1. BaMn2Bi2 [P-3m1]: SevenNet-0 (machine-learned potential) (remark: not the ground state) lowest optical phonon at the zone centre (negative if imaginary) 30.79 cm⁻¹
2. sodium disulfide [P1̄], cell parameters taken from NaSe: r2SCAN lowest optical phonon at the zone centre (negative if imaginary) 91.70 cm⁻¹, mean electronic relative permittivity 3.226, long-wavelength refractive index (mean over directions) 1.796
3. CaPtBr6 [R-3]: r2SCAN lowest optical phonon at the zone centre (negative if imaginary) 65.42 cm⁻¹
4. La₂LuAlO₆ [P2₁/c]: MACE-MPA-0+D3(BJ) (machine-learned potential) lowest optical phonon at the zone centre (negative if imaginary) 86.35 cm⁻¹
5. LuCo₂Ge₂ [I4/mmm], -1.5% [001] uniaxial strain: HISS lowest optical phonon at the zone centre (negative if imaginary) 115.8 cm⁻¹
6. Rb₂Zn₂OSe₂ [C2/m], -1% [100] uniaxial strain: r2SCAN lowest optical phonon at the zone centre (negative if imaginary) 69.33 cm⁻¹, mean electronic relative permittivity 4.360, long-wavelength refractive index (mean over directions) 2.088
7. Nb₄RuAlC₂ [P6̄m2]: PET-OMat-S (machine-learned potential) lowest optical phonon at the zone centre (negative if imaginary) 62.36 cm⁻¹
8. BaCu₂Si [R3̄m]: HSE06 lowest optical phonon at the zone centre (negative if imaginary) 63.76 cm⁻¹